Calculated properties

clean W(110) surface, Mo(C6H6)2 adsorbed on a full inhibitor layer of aniline (bound by aniline → C6H6N* + ½ H2; 2.0 per nm²), less one molecule per cell,, 1.48 nm² periodic slab model | r2SCAN+rVV10 (remark: not checked against measurements; a structure isn't fully relaxed) | molecular adsorption energy (negative if bound) -4.06 eV
gas-phase dissociative electron attachment e⁻ + SiEt(OMe) → Si(OMe)⁻ + C2H5 | PBE0-D3(BJ)//ωB97X-D3(BJ) (remark: not checked against measurements) | thermochemical threshold energy at 0 K 2.27 eV
N3≡Ga• dangling bond near the SiO2/Al0.25Ga0.75N polar-face interfaces, 0.6 Å into the Al0.25Ga0.75N from interface 1, the metal face, (0001), of Al0.25Ga0.75N against SiO2, total charge 0, reaction: Ga• + HF → Ga-F + H | HISS (remark: one path at one site in one model; the released atom ends up bonded, not free; an end point may not be fully relaxed; the start is hardly a minimum; more than one step, with one saddle converged; no saddle lies above both ends; not checked against measurements) | forward barrier 0.00 eV
amorphous HfO2 with 6.7 OH/nm², reaction HfCl4 → HfCl3* + Cl* at a full inhibitor layer of butylamine (bound by BuNH2 + OH* → C4H10N* + H2O; 4.2 per nm²), less one molecule per cell,, 1.19 nm² periodic slab model | ωB97M-V//r2SCAN+rVV10 (remark: not checked against measurements; an unconfirmed saddle; one patch of a glass that a learned potential made) | transition-state energy (relative to the separated reactants) -2.05 eV | activation barrier (from the adsorbed state) 0.20 eV | shift of the transition-state energy by the inhibitor (inhibited less uninhibited surface, each at its best site) 0.49 eV
monoclinic Hf0.5Zr0.5O2 (P21/c), Hf16Zr16O64 SQS supercell, one configuration, matched to the polar phase's (001) plane at -3% biaxial strain, own lowest-energy orientation | DFT (LDA) (remark: not checked against measurements) | shortest edge of the pseudocubic cell 4.847 Å | middle edge of the pseudocubic cell 5.042 Å | longest edge of the pseudocubic cell 5.352 Å
amorphous Al2O3 with 7.2 OH per nm², band of the bend of OH bonded to two Al (the 6th highest in wavenumber of 6 such; one mode per cell), 1.1 nm² cell | rev-vdW-DF2 (remark: not checked against measurements; one small patch, and a learned potential made the glass) | infrared intensity (per cell, field normal to the surface) 44 km/mol
isolated system of one neutral oxygen atom and one neutral tellurium atom, interaction energy as a fraction of the bare internuclear repulsion, lowest state identified | scalar-relativistic r2SCAN (remark: not checked against measurements) | screening function (0.2 Å apart) 0.257 | screening function (0.25 Å apart) 0.198 | screening function (0.3 Å apart) 0.156 | screening function (0.35 Å apart) 0.127 | screening function (0.4 Å apart) 0.105 | screening function (0.45 Å apart) 0.0863
gas-phase InF3 + Al(CH3)2Cl ligand-exchange product complex before dissociation into InClF2 and Al(CH3)2F, singlet state | r2SCAN-D4//ωB97X-D3(BJ) (remark: not checked against measurements) | enthalpy at 298 K relative to the separated reactants -274.1 kJ/mol
hydroxylated wurtzite ZnO(10-10), with 3.0 terminal OH, 3.0 bridging OH and 3.0 H2O per nm², surface O atom (bonded to 3 Zn; accepting an H bond from O; 1.6 Å below the surface's top heavy atom; one of 4 alike) | r2SCAN+rVV10 | shortest bond length O-Zn 1.91 Å | longest bond length O-Zn 1.93 Å | hydrogen-bond length from H to its acceptor (accepted from O) 1.68 Å
gaseous AlMeCl2, name: dichloro(methyl)aluminium | ωB97M-V//ωB97X-D3(BJ) | change in the cation's energy on relaxing from the neutral's geometry -0.91 eV
ZrHfO4 (space group Pc, #7), point defect O_i, polar orthorhombic phase, Hf and Zr in alternate (001) planes, charge +1, spin 1/2, about C1 symmetry, nucleus: Zr with 7 O at 2.03 to 2.28 Å, 4.57 Å from the atom with the most spin | hybrid DFT (HSE06) (remark: this charge is never the stable one; the isotropic part is numerically unsure by about 3 MHz; the isotropic part lacks core polarization) | isotropic ⁹¹Zr hyperfine coupling a -5.64 MHz
amorphous Ga-Zn mixed oxide with a molar Ga-to-Zn ratio of 1:1, Zn atom (neighbours O at 1.93, 2.00 and 2.01 Å; H at 1.69 and 2.09 Å; nearest metal Ga at 3.11 Å; 1.69 Å from the defect) at an O vacancy holding two H (charge 0; as two H on metals; the missing O was bonded to 2 Ga and 1 Zn; nearest metals Ga at 1.8 Å, Zn at 1.9 Å, Ga at 2.2 Å, Zn at 3.2 Å and Ga at 3.2 Å) | DFT (r2SCAN) (remark: not checked against measurements; a learned potential made the glass; with the core hole its sign may differ) | initial-state Zn 1s binding-energy shift (relative to its element's mean in the defect-free film) 0.31 eV | initial-state Zn 1s binding-energy shift (relative to the same atom without the defect) 0.22 eV